DFT results

gaseous InMe(OtBu), name: (tert-butoxo)(methyl)indium by ωB97M-V without VV10//ωB97X-D3(BJ) → dipole moment 1.43 D
gaseous Co2(CO)8, from the crystal with space group P21/m, 4 formula units per primitive cell by rev-vdW-DF2 → dipole moment 1.11 D, lowest harmonic wavenumber 27 cm-1, mean Co-C bond length 1.855 Å, mean bridged Co-Co distance 2.518 Å
neutral N atom interacting with a neutral Ne atom in vacuum, most stable electronic state found, plus sign indicates excess positive charge on the Ne side by scalar-relativistic r2SCAN → dipole moment (0.07 Å apart) -0.40 D, dipole moment (0.1 Å apart) -0.69 D, dipole moment (0.125 Å apart) -0.89 D, dipole moment (0.15 Å apart) -1.06 D, dipole moment (0.2 Å apart) -1.32 D, dipole moment (0.25 Å apart) -1.32 D
gaseous GaMe2(NMe3), name: dimethyl(trimethylamine)gallium by ωB97M-V without VV10//ωB97X-D3(BJ) → dipole moment 4.29 D
an isolated pair of neutral Ne and Mn atoms, lowest electronic state found, positive if the Mn end is positive by scalar-relativistic r2SCAN → dipole moment (0.9 Å apart) -2.82 D, dipole moment (1 Å apart) -2.61 D, dipole moment (1.1 Å apart) -2.21 D, dipole moment (1.2 Å apart) -1.84 D, dipole moment (1.3 Å apart) -1.60 D, dipole moment (1.4 Å apart) -3.48 D
gaseous [Ga(tBu)3]2 by PBE0-D3(BJ) → dipole moment 0.00 D, HOMO energy -6.32 eV, calculated HOMO-LUMO gap 5.81 eV, zero-point energy 1906.5 kJ/mol, standard entropy at 298 K 948 J/(mol K), harmonic wavenumber of the strongest infrared band 2997 cm-1
neutral Co atom interacting with a neutral Sn atom in vacuum, most stable electronic state found, plus sign indicates excess positive charge on the Sn side by scalar-relativistic r2SCAN → dipole moment (2.2 Å apart) -0.81 D
gaseous LaCl2(SH) by PBE0-D3(BJ) → dipole moment 0.85 D, HOMO energy -7.65 eV, calculated HOMO-LUMO gap 5.18 eV, zero-point energy 26.3 kJ/mol, standard entropy at 298 K 383 J/(mol K), harmonic wavenumber of the strongest infrared band 323 cm-1
gaseous C2F5I, name: pentafluoroiodoethane by ωB97M-V without VV10//ωB97X-D3(BJ) → dipole moment 1.10 D
gaseous Ir(C2H5)Cl2 by ωB97X-D3(BJ) (remark: a species has a lower, rearranged form) → dipole moment 1.78 D
gaseous Ni(PMe3)3 by PBE0-D3(BJ) → dipole moment 0.27 D, HOMO energy -4.37 eV, calculated HOMO-LUMO gap 3.91 eV, zero-point energy 897.8 kJ/mol, standard entropy at 298 K 680 J/(mol K), harmonic wavenumber of the strongest infrared band 945 cm-1
an isolated pair of neutral Ne and Hf atoms, lowest electronic state found, positive if the Hf end is positive by scalar-relativistic r2SCAN → dipole moment (0.25 Å apart) -3.34 D, dipole moment (0.3 Å apart) -0.99 D, dipole moment (0.35 Å apart) 1.70 D, dipole moment (0.4 Å apart) 1.92 D, dipole moment (0.45 Å apart) 1.92 D, dipole moment (0.5 Å apart) 1.78 D
gaseous Ta(CH3)2Cl3 by ωB97X-D3(BJ) → dipole moment 1.41 D
gaseous NiH2(CO)3 by ωB97X-D3(BJ) (remark: a species has a lower, rearranged form) → dipole moment 0.00 D
gaseous WCl5(NHMe2) by PBE0-D3(BJ) → dipole moment 5.26 D, HOMO energy -6.52 eV, calculated HOMO-LUMO gap 2.37 eV, zero-point energy 271.8 kJ/mol, standard entropy at 298 K 509 J/(mol K), harmonic wavenumber of the strongest infrared band 351 cm-1
gaseous SiCl2Br, name: bromodichlorosilyl radical by ωB97M-V without VV10//ωB97X-D3(BJ) → dipole moment 0.61 D
an isolated pair of neutral Xe and Os atoms, lowest electronic state found, positive if the Os end is positive by scalar-relativistic r2SCAN → dipole moment (2.6 Å apart) -3.10 D, dipole moment (2.8 Å apart) -2.69 D, dipole moment (3 Å apart) -2.23 D, dipole moment (3.25 Å apart) -1.67 D
gaseous CH3NCO by PBE0-D3(BJ) → dipole moment 2.94 D, HOMO energy -8.12 eV, calculated HOMO-LUMO gap 7.72 eV, zero-point energy 133.6 kJ/mol, standard entropy at 298 K 286 J/(mol K)
neutral N atom interacting with a neutral Ba atom in vacuum, most stable electronic state found, plus sign indicates excess positive charge on the Ba side by scalar-relativistic r2SCAN → dipole moment (1.8 Å apart) 6.40 D
gaseous Al(acac)3, from the crystal with space group P21/c, 4 formula units per primitive cell by rev-vdW-DF2 → dipole moment 0.03 D, lowest harmonic wavenumber 8 cm-1, mean Al-O bond length 1.895 Å
gaseous ScCp3 by PBE0-D3(BJ) → dipole moment 0.00 D, HOMO energy -5.31 eV, calculated HOMO-LUMO gap 3.80 eV, zero-point energy 664.6 kJ/mol, standard entropy at 298 K 475 J/(mol K), harmonic wavenumber of the strongest infrared band 808 cm-1
gaseous TiBr3 by ωB97X-D3(BJ) → dipole moment 0.01 D
gaseous GeFCl2, name: dichlorofluorogermyl radical by ωB97M-V without VV10//ωB97X-D3(BJ) → dipole moment 1.67 D
gaseous HfCl3(NCO), name: trichloro(isocyanato)hafnium by ωB97M-V without VV10//ωB97X-D3(BJ) → dipole moment 0.33 D